{"formula": "amorphous InGaZnO_x (In/Ga/Zn molar ratio 1/1/4)", "case": "Zn atom (bonded to 5 O; 3.73 Å from the defect) at an O vacancy with one H 2.1 Å away (charge -1; as H on metal; the missing O was bonded to 1 Ga and 2 Zn; the metals nearest to the vacant site are Ga at 1.5 Å, Zn at 1.6 Å, Zn at 1.9 Å, Ga at 3.3 Å and Zn at 3.4 Å)", "xc": "r²SCAN", "remark": "not checked against measurements; a learned potential made the glass; it may ionize in a larger cell; metals trap two of the electrons, and in HSE06 such forms are almost never as stable as charge +1; without the cell's charged background, about 0.2 eV higher per unit of positive charge; with the core hole its sign may differ", "initial-state ΔBE(Zn 1s) vs. the Zn mean in the defect-free film [eV]": -0.49, "change in the atom's initial-state Zn 1s binding energy on introducing the defect [eV]": 0.04}
{"formula": "Si(110) surface with each topmost Si atom bonded to one F atom", "case": "etch step (*Si)(*SiF)2SiF + Cl(g) → (*Si)(*SiF)SiClF + *SiF• (Cl• breaking the Si-Si chain bond), 1.25 nm² surface cell", "xc": "r2SCAN+rVV10", "remark": "not checked against measurements; other bonds change too; without the halogen atom's spin-orbit coupling", "E(product) − E(separated reactants) [eV]": -1.27}